(100) Ti4Co surface (space group I4/m, tetragonal), 3.5 Å film
functional: BEEF-vdW
density of states within about 0.2 eV of the Fermi level: 1.344 states/eV per atom

TiSn3S7Se (space group R3m, rhombohedral), neutral sulfur self-interstitial, 24-atom cell, from the pure elements
functional: MS2
remark: doubtful: it includes the strain energy of another functional's geometry
formation energy: 1.0 eV

Sr3MnN3 (space group P63/m, hexagonal), boron on the nitrogen site, 1 in 12
functional: GGA-PBEsol
substitution energy: 3.0 eV

TaNb2 (space group I4/mmm), (001) surface, 4.9 Å film
functional: r²SCAN
surface energy: 2.4 J/m2

PdCu2Sn2 (space group P-6m2, hexagonal)
functional: PET-OMat-S (machine-learned potential)
shear modulus (Hill average): 28.16 GPa
Young's modulus (Hill average): 76.98 GPa
elastic constant C11: 142.2 GPa
elastic constant C12: 99.81 GPa
elastic constant C13: 49.06 GPa
elastic constant C33: 188.4 GPa

ThTlAuS3 (space group Cmcm)
functional: WC
mean electron effective mass: 0.49 m_e

CsLiSeO4 (space group F-43m), neutral Se vacancy, 56-atom cell
functional: r²SCAN
remark: doubtful: the cell's symmetry or starting geometry may have kept it from a lower structure
mean outward shift of the defect site's first shell of neighbours: -0.352 Å
largest shift of a host atom: 0.352 Å

Ba3Hf2O7 (space group I4/mmm, tetragonal), calcium on the barium site (9-fold site), 1 in 6
functional: MACE-MPA-0 (machine-learned potential)
substitution energy: 0.2 eV

Y3Sc2 (space group R-3m)
functional: WC
remark: doubtful: it includes the strain energy of another functional's geometry
formation energy: 0.1 eV/atom

ZrPtZnIn, (110)-oriented film, about 9 Å thick, with Sn for the outermost In
functional: r²SCAN
remark: doubtful
work function: 4.1 eV

orthorhombic zinc silicon nitride, tin on the silicon site, 1 in 8
functional: GGA-PBEsol
substitution energy: 4.0 eV

Mo3S5Te, two-dimensional crystal
functional: LDA
remark: doubtful
ionization energy: 5.3 eV

Ca2Rh4AlSi3 (space group P-4m2, tetragonal), neutral vacancy on the aluminum sublattice, 40-atom cell
functional: HSE
density of states within about 0.4 eV of the Fermi level: 0.324 states/eV per atom

half-Heusler HfPtPb (space group F-43m)
functional: r2SCAN+SOC
theoretical band gap: 0.8 eV

shandite Co3Sn2Se2 (space group R-3m), neutral Co vacancy, 28-atom cell, from the pure elements
functional: r2SCAN+rVV10
remark: doubtful: it includes the strain energy of another functional's geometry
formation energy: 0.1 eV

ZnCN2 (zinc carbodiimide) (space group C2, monoclinic), germanium on the carbon site, 1 in 8
functional: r2SCAN+D3(BJ)-ATM
remark: doubtful: it includes the strain energy of another functional's geometry
substitution energy: 3.3 eV

RuWO5 (space group Pmma, orthorhombic)
functional: vdW-DF3-opt1
remark: doubtful: the average over energy may be far from the value at the Fermi level itself, and can even change the other way
density of states within about 0.4 eV of the Fermi level: 0.196 states/eV per atom

TiSnSSe3 (space group Cm, monoclinic)
functional: HISS
theoretical band gap: 0.0 eV

(110) Al2AsBi surface (space group I-42d, tetragonal), 4.3 Å film
functional: rev-vdW-DF2
electron affinity: 3.7 eV

In3Al2PSb4 (space group R3m, rhombohedral), germanium on the antimony site (site 2 of 4), 1 in 16
functional: GGA-PBEsol
substitution energy: 0.5 eV

double perovskite Ca2OsInO6, neutral vacancy on the oxygen sublattice (next to 1 Os), 40-atom cell, from the pure elements
functional: GGA-PBEsol
remark: not the ground state
formation energy: 4.3 eV

Y4Rh2Au, (10-11)-oriented film, about 12 Å thick (on the ordered crystal's own axes), with Lu for the outermost Y
functional: HSE
theoretical band gap: 0.0 eV

Ba4SiGeO8 (space group Pm)
functional: LDA
remark: doubtful: it includes the strain energy of another functional's geometry
formation energy: -2.9 eV/atom

La3CoBi (space group I4/mcm, tetragonal), tin on the bismuth site, 1 in 6
functional: PET-OMat-S (machine-learned potential)
remark: doubtful
substitution energy: 0.2 eV